DFT results

Within r²SCAN+rVV10, a substrate-free HfO2 film 6 cation layers thick, cut parallel to the (001) plane of the monoclinic P21/c crystal (per face and per 26 Å² cell: 1 O exchanged, each for 2 Cl) (remark: not checked against measurements) is found to have a relative change in interlayer spacing from the bulk value for cation layers 1 and 2 (layer 1 at the surface, mean of the two faces) of -8.3 %, a relative change in interlayer spacing from the bulk value for cation layers 2 and 3 (layer 1 at the surface, mean of the two faces) of -2.6 % and a relative change in interlayer spacing from the bulk value for cation layers 3 and 4 (layer 1 at the surface, mean of the two faces) of -1.8 %.
Within r²SCAN+rVV10, a free-standing (001) film of 6 cation layers cut from polar orthorhombic (Pca21) ZrO2 (polar axis c, with 1 H2O taken up on each face and 1 × (H⁺ taken off on the positive face and H⁺ added on the negative face) per 27 Å² cell) (remark: not checked against measurements) is found to have a relative change in interlayer spacing from the bulk value for cation layers 1 and 2 (layer 1 at the positive face of the polarisation) of -3.9 %, a relative change in interlayer spacing from the bulk value for cation layers 2 and 3 (layer 1 at the positive face of the polarisation) of -0.6 %, a relative change in interlayer spacing from the bulk value for cation layers 3 and 4 (layer 1 at the positive face of the polarisation) of -0.5 %, a relative change in interlayer spacing from the bulk value for cation layers 4 and 5 (layer 1 at the positive face of the polarisation) of 0.1 % and a relative change in interlayer spacing from the bulk value for cation layers 5 and 6 (layer 1 at the positive face of the polarisation) of -0.8 %.
Within r²SCAN+rVV10, a free-standing (011) slab of polar orthorhombic (Pca21) Hf0.5Zr0.5O2 with 6 cation layers (polarization along c, alternating Hf and Zr planes, 1×2 supercell, 1 O²⁻ moved from the negative to the positive surface per 75 Å² cell) (remark: not checked against measurements) is found to have a relative change in interlayer spacing from the bulk value for cation layers 1 and 2 (layer 1 at the positive face of the polarisation) of -17.7 %, a relative change in interlayer spacing from the bulk value for cation layers 2 and 3 (layer 1 at the positive face of the polarisation) of 6.0 %, a relative change in interlayer spacing from the bulk value for cation layers 3 and 4 (layer 1 at the positive face of the polarisation) of -3.6 %, a relative change in interlayer spacing from the bulk value for cation layers 4 and 5 (layer 1 at the positive face of the polarisation) of 12.4 % and a relative change in interlayer spacing from the bulk value for cation layers 5 and 6 (layer 1 at the positive face of the polarisation) of -17.3 %.